Cd3HgZn2S6 (Cm, #8), uniaxial [100] strain of +1.2%
functional: r2SCAN meta-GGA
volume: 23.5 Å³ per atom